Calculated properties

According to r²SCAN+rVV10, the reaction Si-H* + Hf(NEtMe)4 → Si-Hf(NEtMe)3* + HNEtMe (Hf(NEtMe)4 = tetrakis(ethylmethylamido)hafnium) on Si(100)-2×1 fully covered by H–Si–Si–OH dimers with the same orientation along the row (1.18 nm² surface unit cell) (remark: crowded by its periodic images) has a H–N separation at the saddle point for the bond that forms of 1.31 Å, a Hf–Si separation at the saddle point for the bond that forms of 4.43 Å, a Si–H separation at the saddle point for the bond that breaks of 1.86 Å and a lower bound on the imaginary frequency of the transition state of 957 cm^-1.